- Y5SbS4 (space group Immm), 121Sb Mössbauer spectrum: DFT-r2SCAN Sb isomer shift relative to InSb 1.63 mm/s, nuclear quadrupole coupling constant of antimony 1.73 mm/s, principal EFG component Vzz at the Sb site -3.94 ×10²¹ V/m², Sb quadrupolar asymmetry parameter ηQ 0.50
- Zn2AgCa3 (space group P4/mmm): DFT-r2SCAN average Bader charge of Ca 1.30 e, average Bader charge of Ag -1.32 e, average Bader charge of Zn -1.30 e